Computed values

PBE gives Cu2ZrP2 (P-3m1) a density of states within about 0.2 eV of the Fermi energy of 0.142 states/eV per atom.